Calculated properties

spinel LiCrGeO₄ (space group Imma)
functional: r2SCAN+U+rVV10
bulk modulus: 153 GPa